DFT results

| formula | symmetry | functional | result |
|---|---|---|---|
| LuCuS2 | Pnma | HSE06 | calculated Eg (direct) 2.78 eV; calculated SOC-corrected band gap 2.70 eV |
| Mn2Fe21B6 | Fm-3m | r2SCAN | manganese electric field gradient (Vzz) 0.00 ×10²¹ V/m²; boron electric field gradient (Vzz) 0.46 ×10²¹ V/m²; B quadrupolar asymmetry parameter ηQ 0.00; unsigned quadrupole coupling constant (QCC) of B 0.449 MHz; frequency of the uppermost B NQR line 0.225 MHz |
| C11H17CdCl2N3 | P-1 | r2SCAN+rVV10 | calculated Eg (direct) 2.51 eV |
| SrIrGe2 | Cmcm | r2SCAN | mean atomic volume 21.1 A^3/atom |